First-principles data

bare (0001)-oriented ruthenium surface, C atom (bonded to O and 2 C, and to Ru of the surface; one of 2 alike) of intact adsorbed acetylacetone (enol), coverage 0.99 per nm² | r²SCAN ΔSCF on r²SCAN+rVV10 geometries (remark: not checked against measurements) | core-level C 1s binding-energy shift (relative to C bonded to O and 2 C in gaseous Hacac, C-O 1.25 Å, C-C 1.43 to 1.50 Å, after adding the adsorbate-free surface's work function): -1.83 eV | initial-state part of the C 1s shift (relative to C bonded to O and 2 C in gaseous Hacac, C-O 1.25 Å, C-C 1.43 to 1.50 Å, after adding the adsorbate-free surface's work function): 1.42 eV | final-state (screening) part of the C 1s shift (relative to C bonded to O and 2 C in gaseous Hacac, C-O 1.25 Å, C-C 1.43 to 1.50 Å, after adding the adsorbate-free surface's work function): -3.25 eV
hydroxyl-terminated α-Al2O3(0001) at a bridging OH coverage of 15.3 nm⁻², C atom (in a molecule with no bond to the surface; bonded to 3 C and Hf; one of 2 alike) of intact adsorbed Hf(MeCp)2Me(OMe), coverage 0.73 per nm² | HSE06 ΔSCF on r²SCAN+rVV10 geometries (remark: not checked against measurements) | core-level C 1s binding-energy shift (relative to C bonded to 3 C and Hf in gaseous Hf(MeCp)2Me(OMe)): -0.86 eV
hydroxylated wurtzite ZnO(0001) with a bridging OH density of 5.6 × 10¹⁴ cm⁻², C atom (in C10H14InO4; bonded to 3 H and C; one of 4 alike) of the adsorbed product of the step O-H* + In(acac)3 → O-In(acac)2* + Hacac, coverage 0.92 per nm² | PBEsol ΔSCF on r²SCAN+rVV10 geometries (remark: not checked against measurements; the slab has an unscreened polarization field; the product may have lower forms) | core-level C 1s binding-energy shift (relative to C bonded to 3 H and C in gaseous In(acac)3): -1.47 eV
clean hexagonal La2O3(0001), C atom (bonded to O and Mo; one of 4 alike) of intact adsorbed Mo(CO)6, coverage 0.83 per nm² | r²SCAN ΔSCF on r²SCAN+rVV10 geometries (remark: not checked against measurements; a bond of the surface opens; a little less sure, as it converged slowly) | C 1s XPS binding-energy shift w.r.t. C bonded to O and Mo in gas-phase hexacarbonylmolybdenum(0): -2.29 eV | final-state (screening) part of the C 1s shift (relative to C bonded to O and Mo in gaseous hexacarbonylmolybdenum): -1.30 eV
hydroxylated anatase TiO2(001), with 4.7 terminal OH per nm², C atom (in C7H20NSi, which has no bond to the surface; bonded to 2 H, N and C; one of 2 alike) of reacted SiMe3(NEt2) (turned into C7H20NSi (with H from the slab, with no bond to the surface)), coverage 0.78 per nm² | PBEsol ΔSCF on r²SCAN+rVV10 geometries (remark: not checked against measurements; the real surface's full reconstruction is left out; other products may be lower) | core-level C 1s binding-energy shift (relative to C bonded to 2 H, N and C in gaseous SiMe3(NEt2)): 1.00 eV
amorphous SiO2 with 4.1 Si-CH3 per nm², C atom (in a molecule with no bond to the surface; bonded to H and 2 C; one of 5 alike) of intact adsorbed aniline, coverage 0.69 per nm² | HSE06 ΔSCF on r²SCAN+rVV10 geometries (remark: not checked against measurements; one small patch, and a learned potential made the glass) | C 1s core-level shift (CLS) vs. C bonded to H and 2 C in gas-phase aniline, averaged over 5 such atoms: -1.23 eV
InGaZnO4 (amorphous, 6.9 surface OH per nm²), C atom (bonded to 2 H, N and C) of intact adsorbed (3-dimethylaminopropyl)dimethylindium, coverage 0.86 per nm² | r²SCAN ΔSCF on r²SCAN+rVV10 geometries (remark: not checked against measurements; one small patch, and a learned potential made the glass; the surface is metastable, as it has a lower form; partly dissociated, with a bond stretched by over 18%; a bond of the surface opens) | core-level C 1s binding-energy shift (relative to C bonded to 2 H, N and C in gaseous InMe2(dmp)): -1.05 eV | initial-state part of the C 1s shift (relative to C bonded to 2 H, N and C in gaseous InMe2(dmp)): -0.04 eV | final-state (screening) part of the C 1s shift (relative to C bonded to 2 H, N and C in gaseous InMe2(dmp)): -1.01 eV
bare (111)-oriented iridium surface, C atom (in C11H10Co2O5; bonded to 2 C and 2 Co) of the adsorbed product of the step CCTBA → CO* + C11H10Co2O5* (CCTBA dissociates at its Co-C bond), coverage 0.98 per nm² | PBEsol ΔSCF on r²SCAN+rVV10 geometries (remark: not checked against measurements; the product may have lower forms) | core-level C 1s binding-energy shift (relative to C bonded to 2 C and 2 Co in gaseous CCTBA, after adding the adsorbate-free surface's work function): -1.18 eV
clean Si(100)-p(2×2) with buckled dimers, C atom (in C2H6N; bonded to 3 H and N; one of 2 alike) of the adsorbed product of the step Ti(NMe2)4 → Ti(NMe2)3* + NMe2*, coverage 0.85 per nm² | HSE06 ΔSCF on r²SCAN+rVV10 geometries (remark: not checked against measurements; the product may have lower forms) | C 1s core-level shift vs. C bonded to 3 H and N in gas-phase Ti(NMe2)4, averaged over 8 such atoms: -0.33 eV
Ta2O5 (amorphous, 4.7 surface OH per nm²), C atom (in C2H6AlO; bonded to 2 H, C and Al) of the adsorbed product of the step O-AlEt2* + H2O → O-AlEt(OH)* + C2H6 (earlier: AlEt3 monomer binds at O-H and loses Et as C2H6), coverage 0.79 per nm² | r²SCAN ΔSCF on r²SCAN+rVV10 geometries (remark: not checked against measurements; one small patch, and a learned potential made the glass; the surface is metastable, as it has a lower form; the product may have lower forms) | ΔBE(C 1s) vs. C bonded to 2 H, C and Al in AlEt3(g): -1.73 eV | initial-state core-level binding-energy shift of C 1s relative to C bonded to 2 H, C and Al in TEAl gas: -0.95 eV | ΔE_FS, final-state C 1s shift relative to C with 2 H, C and Al neighbours in free triethylaluminium: -0.78 eV
bare (111)-oriented rhodium surface, C atom (bonded to O and Co; one of 2 alike) of intact adsorbed dicobalt hexacarbonyl tert-butylacetylene, coverage 1.01 per nm² | PBEsol ΔSCF on r²SCAN+rVV10 geometries (remark: not checked against measurements; partly dissociated, with a bond stretched by over 18%; at best metastable, as a reacted form is lower) | core-level C 1s binding-energy shift (relative to C bonded to O and Co in gaseous CCTBA, a mean over 6 such atoms, after adding the adsorbate-free surface's work function): -2.30 eV
clean TiN(100) surface, C atom (bonded to 3 H and C; 4.3 Å above the adsorbate-free surface's top heavy atom) of intact adsorbed tBuCOOH, coverage 0.86 per nm² | PBEsol ΔSCF on r²SCAN+rVV10 geometries (remark: not checked against measurements; at best metastable, as a reacted form is lower; the hole is probably overscreened in this small cell; a charge-transfer final state, so the main line may lie higher) | core-level C 1s binding-energy shift (relative to C bonded to 3 H and C in gaseous tBuCOOH, a mean over 3 such atoms, after adding the adsorbate-free surface's work function): -1.76 eV
hydroxylated β-Ga2O3(010) surface with 5.8 terminal and 5.8 bridging OH groups per nm², C atom (in C6H18N3Zr; bonded to 3 H and N; one of 6 alike) of the adsorbed product of the step O-H* + Zr(NMe2)4 → O-Zr(NMe2)3* + HNMe2, coverage 0.73 per nm² | PBEsol ΔSCF on r²SCAN+rVV10 geometries (remark: not checked against measurements; the product may have lower forms) | C 1s BE shift relative to the average over 8 C atoms with 3 H and one N neighbor in free Zr(NMe2)4 molecules: -0.76 eV
0.5 ML O(3-fold hollow)/Mo(110)-(2×1), C atom (in CH3; bonded to 3 H, and to 2 Mo of the surface) of reacted Hf(MeCp)2Me(OMe) (split into C13H17HfO (on Mo and O) and CH3 (on Mo)), coverage 0.55 per nm² | r²SCAN ΔSCF on r²SCAN+rVV10 geometries (remark: not checked against measurements; other products may be lower) | core-level C 1s binding-energy shift (relative to C bonded to 3 H and Hf in gaseous Hf(MeCp)2Me(OMe), after adding the adsorbate-free surface's work function): 0.40 eV | initial-state part of the C 1s shift (relative to C bonded to 3 H and Hf in gaseous Hf(MeCp)2Me(OMe), after adding the adsorbate-free surface's work function): 2.78 eV | final-state (screening) part of the C 1s shift (relative to C bonded to 3 H and Hf in gaseous Hf(MeCp)2Me(OMe), after adding the adsorbate-free surface's work function): -2.38 eV
bare (110)-oriented tantalum surface, C atom (bonded to H and 2 C, and to 2 Ta of the surface; C-C 1.45 to 1.50 Å, C-surface Ta 2.35 to 2.42 Å) of intact adsorbed pyridine, coverage 0.81 per nm² | r²SCAN ΔSCF on r²SCAN+rVV10 geometries (remark: not checked against measurements) | core-level C 1s binding-energy shift (relative to C bonded to H and 2 C in gaseous pyridine, 1.39 and 1.39 Å from its heavy neighbours, after adding the adsorbate-free surface's work function): -1.60 eV | initial-state part of the C 1s shift (relative to C bonded to H and 2 C in gaseous pyridine, 1.39 and 1.39 Å from its heavy neighbours, after adding the adsorbate-free surface's work function): 1.53 eV | final-state (screening) part of the C 1s shift (relative to C bonded to H and 2 C in gaseous pyridine, 1.39 and 1.39 Å from its heavy neighbours, after adding the adsorbate-free surface's work function): -3.13 eV
SiO2/4H-SiC structure (polar faces) after nitridation, C atom (bonded to 4 Si at 1.88 to 1.91 Å; 2.8 Å from the defect's centre; 1.3 Å into the 4H-SiC from the interface at the Si face (0001) of 4H-SiC) at interstitial H (charge 0; spin moment 1 μB; 1.5 Å into the amorphous SiO2 from the interface at the Si face (0001) of 4H-SiC) in a stack | HSE06 ΔSCF (remark: atoms' shifts narrowly missed their lab check; one small model of the interface; the mean of any spin-split line; includes a wider rearrangement of the stack; atoms move off their sites) | shift in the carbon 1s core-electron binding energy from its mean inside the pristine 4H-SiC: 0.16 eV
OH-terminated m-HfO2(-111) (terminal OH: 2.3 nm⁻², bridging OH: 2.3 nm⁻²), C atom (in C6H17HfN3; bonded to 2 H, N and Hf) of the adsorbed product of the step O-Hf(NMe2)3* + O → O-Hf(NMe2)2(NMeCH2)* + OH (earlier: Hf(NMe2)4 binds at O-H and loses NMe2 as HNMe2), coverage 0.76 per nm² | HSE06 ΔSCF on r²SCAN+rVV10 geometries (remark: not checked against measurements; the product may have lower forms; less sure, as electrons probably drifted into a level that the hole pulls down; about the mean of a spin-split line) | C 1s binding-energy shift relative to gas-phase Hf(NMe2)4 (C bonded to 3 H and N), averaged over 8 atoms of this kind: -1.18 eV
bare monoclinic ZrO2(-111), C atom (in C2F3O2; bonded to 3 F and C) of reacted CF3COOH (split into C2F3O2 (on Zr) and H (on O)), coverage 0.75 per nm² | PBEsol ΔSCF on r²SCAN+rVV10 geometries (remark: not checked against measurements; other products may be lower) | C 1s CLS vs. the C site with 3 F and one C as bonded neighbors in gas-phase CF3COOH: -1.80 eV
bare GaN(10-10), C atom (bonded to H and 2 C; C-C 1.38 to 1.39 Å; one of 2 alike) of intact adsorbed pyridine, coverage 1.01 per nm² | HSE06 ΔSCF on r²SCAN+rVV10 geometries (remark: not checked against measurements; less sure, as electrons probably drifted into a level that the hole pulls down) | core-level C 1s binding-energy shift (relative to C bonded to H and 2 C in gaseous pyridine, the lower in binding energy of 2 such): 0.34 eV
NH2/NH-terminated β-Si3N4(0001) with 6.0 NH2 nm⁻² and 6.0 NH nm⁻², C atom (in C12H29N3Ta; bonded to N and 3 C) of the adsorbed product of the step N-H* + Ta(NtBu)(NEt2)3 → N-Ta(NtBu)(NEt2)2* + HNEt2, coverage 0.67 per nm² | r²SCAN ΔSCF on r²SCAN+rVV10 geometries (remark: not checked against measurements; the product may have lower forms) | core-level C 1s binding-energy shift (relative to C bonded to N and 3 C in gaseous Ta(NtBu)(NEt2)3): -0.69 eV | initial-state part of the C 1s shift (relative to C bonded to N and 3 C in gaseous Ta(NtBu)(NEt2)3): 0.04 eV | final-state (screening) part of the C 1s shift (relative to C bonded to N and 3 C in gaseous Ta(NtBu)(NEt2)3): -0.73 eV
AlN(10-10) with one OH adsorbed at each top-layer Al site and one H at each top-layer N site, C atom (bonded to 3 H and Al; one of 3 alike) of intact adsorbed AlMe3, coverage 1.08 per nm² | HSE06 ΔSCF on r²SCAN+rVV10 geometries (remark: not checked against measurements; the surface is metastable, as it has a lower form) | C 1s core-level shift (CLS) referenced to C coordinated by 3 H and Al in the free AlMe3 molecule: -1.97 eV
bare Cu(111), C atom (bonded to 3 H and N; one of 8 alike) of intact adsorbed Ge(NMe2)4, coverage 1.14 per nm² | PBEsol ΔSCF on r²SCAN+rVV10 geometries (remark: not checked against measurements; the hole is probably overscreened in this small cell) | core-level C 1s binding-energy shift (relative to C bonded to 3 H and N in gaseous Ge(NMe2)4, after adding the adsorbate-free surface's work function): -0.35 eV